At the r²SCAN level, La5 Pt1 Zn4 (P4/mmm) shows an elastic constant (C11) of 85.9 GPa, an elastic constant (C12) of 40.9 GPa, an elastic constant (C13) of 41.1 GPa, an elastic constant (C33) of 77.3 GPa, an elastic constant (C44) of 19.8 GPa and an elastic constant (C66) of 32.5 GPa.

According to r²SCAN, Y3Pt4Ge6 (P21/m) has an elastic constant (C46) of -0.4 GPa.

According to r²SCAN, Al1 Sc1 Y1 (Cmcm) has an elastic constant (C44) of 23.3 GPa, an elastic constant (C55) of 66.9 GPa and an elastic constant (C66) of 62.7 GPa.

At the r²SCAN level, Mg3Ag5 (Cmmm) shows an elastic constant (C11) of 74.6 GPa, an elastic constant (C12) of 81.9 GPa, an elastic constant (C13) of 76.6 GPa, an elastic constant (C22) of 105 GPa, an elastic constant (C23) of 48.4 GPa and an elastic constant (C33) of 108 GPa.

At the r2SCAN+rVV10 level, ordered K0.8Na0.2I (R-3m) shows an elastic constant (C11) of 23.6 GPa, an elastic constant (C12) of 8.4 GPa, an elastic constant (C13) of 12.0 GPa, an elastic constant (C33) of 21.7 GPa, an elastic constant (C44) of 12.5 GPa and an elastic constant (C14) of 5.3 GPa.

At the r²SCAN level, Mo8 Ta3 V1 (Immm) shows an elastic constant (C11) of 392 GPa, an elastic constant (C12) of 207 GPa, an elastic constant (C13) of 156 GPa, an elastic constant (C22) of 396 GPa, an elastic constant (C23) of 156 GPa and an elastic constant (C33) of 432 GPa.

At the r²SCAN level, Ge2 Pt1 Y1 (Immm) shows an elastic constant (C44) of 73.0 GPa, an elastic constant (C55) of 39.8 GPa and an elastic constant (C66) of 56.9 GPa.

According to r²SCAN, Ba1 In4 Rh2 Sr1 (Amm2) has an elastic constant (C11) of 94.2 GPa, an elastic constant (C12) of 69.4 GPa, an elastic constant (C13) of 30.2 GPa, an elastic constant (C22) of 94.9 GPa, an elastic constant (C23) of 31.9 GPa and an elastic constant (C33) of 52.9 GPa.